DFT results

## monoclinic Pb$_3$Zr$_2$TiO$_9$ (Cm), silver-on-lead substitution (7-fold site), 1 in 9
GGA-PBEsol results
total magnetization of the cell: 1 Bohr magnetons
largest on-site spin moment: 0.314 Bohr magnetons

## AgBiF4 (I41md), Pb substituting for Bi, 1 in 4
AM05 results
total magnetization of the cell: 0.999 Bohr magnetons
largest on-site spin moment: 0.316 Bohr magnetons